At the anisotropic Eliashberg theory in PBEsol level, TiS (space group P63/mmc) shows a superconducting temperature by anisotropic Eliashberg theory of 0.9 K.
According to anisotropic Eliashberg theory in PBEsol, CaRuB (space group P4/nmm) has a superconducting temperature by anisotropic Eliashberg theory of 0.2 K.
At the anisotropic Eliashberg theory in PBEsol level, SrCu2GeAs (space group I4mm) shows a superconducting temperature by anisotropic Eliashberg theory of 0.0 K.
According to anisotropic Eliashberg theory in PBEsol, CaMg2Au (space group Cmcm) has a superconducting temperature by anisotropic Eliashberg theory of 0.0 K.